First-principles data

At the r²SCAN level, P substituting for Cu at the coincidence interface of Al-terminated θ-CuAl2(001) with Ta-terminated WC-type TaN(0001) (substituting on the most open Cu site, one solute atom per 1.08 nm², matched at 3:15 surface cells, rotated by 15°, TaN strained by 0.1% and -3.7%) (remark: not checked against measurements; an idealized interface, with no sites tried inside the TaN) shows a ΔE_seg from a substitutional site in bulk CuAl2 (negative = attractive) of -0.90 eV. According to r2SCAN+rVV10, Mn substituting for Cu at the coincidence interface of Al-terminated θ-CuAl2(001) with two sheets of graphene (one solute atom per 1.08 nm², matched at 3:20 surface cells, rotated by 15°, graphene strained by 3.5% and -0.4%) (remark: not checked against measurements; an idealized interface, with no sites tried inside the graphene) has an E_seg,min (from a substitutional site in bulk CuAl2, negative if bound) of 0.25 eV. According to r²SCAN, substitutional Ge on Al sites at the (112)[1-10] symmetric tilt grain boundary of θ-phase CuAl2 (substituting on the most open Al site, one solute atom per 0.83 nm²) (remark: not checked against measurements) has a ΔE_seg from a substitutional site in bulk CuAl2 (negative = attractive) of -0.04 eV.